When an orthorhombic TaAu₅(010) slab in Amm2, no. 38 (7.0 Å thick film) is calculated with PBEsol, the average nearest-neighbor distance ⟨d_NN⟩ is 2.708 Å, the vertical distance between the film's topmost and bottommost nuclei is 5.682 Å and the shortest interatomic distance is 2.499 Å. When a neutral Ti-on-P antisite (Ti_P) in tetragonal TiPt₅P in P4/mmm, no. 123 (28 atoms/cell) is calculated with PBEsol, the near-Fermi-level density of states (DOS, window half-width ≈ 0.4 eV) is 0.547 states/eV per atom. We ran r2SCAN+rVV10 on a neutral Ta monovacancy (V_Ta) (site 1 of 2) in orthorhombic ordered Ta₀.₆Nb₀.₄C in Immm, no. 71 (50 atoms/cell) and found that its near-Fermi-level density of states (DOS, window half-width ≈ 0.4 eV) is 0.288 states/eV per atom. We ran r²SCAN on TiNb3C2N2 in I4/mmm and found that its lattice parameter along the a axis is 4.410 Å and its c-axis lattice parameter is 8.814 Å. When a tetragonal BaCoAuP(100) slab in P4/nmm, no. 129 (7.6 Å thick film) is calculated with BEEF-vdW, the near-Fermi-level density of states (DOS, window half-width ≈ 0.2 eV) is 0.502 states/eV per atom and the maximum site-projected spin moment is 0.000 μ_B. When a Re-for-W substitution (Re_W) (next to 4 Mo and 4 W) in cubic NbW₂Mo in F4̄3m, no. 216 (site fraction 1/16) is calculated with r²SCAN, the near-Fermi-level density of states (DOS, window half-width ≈ 0.4 eV) is 0.438 states/eV per atom. We ran r²SCAN on the (100) surface of SrNiGe3 in I4mm (8.7 Å film) and found that its work function is 3.86 eV. When an orthorhombic Ge₃C₂(110) slab in Imm2, no. 44 (8.1 Å thick film) is calculated with PBEsol, the specific surface energy is 1.77 J/m2. When rhombohedral SrLa₂ZrO₆ in R3, no. 146 is calculated with PBEsol, the formation energy from the elements is -3.36 eV per atom. We ran PET-MAD-S 1.6+D3(BJ) (machine-learned potential) on an isolated sheet of monoclinic copper aluminum ditelluride in Pm, no. 6 (2L) and found that its cleaving energy is 0.30 J/m2. We ran LDA on orthorhombic AgNbS₃ in Cmcm, no. 63 and found that its near-Fermi-level density of states (DOS, window half-width ≈ 0.4 eV) is 0.108 states/eV per atom. We ran PBEsol on a tetragonal Zr₃Fe₂Rh(101) slab in P4/mmm, no. 123 (12.0 Å thick film) and found that its near-Fermi-level density of states (DOS, window half-width ≈ 0.2 eV) is 0.798 states/eV per atom, its degree of spin polarisation around E_F is 21.05 % and its maximum site-projected spin moment is 0.620 μ_B.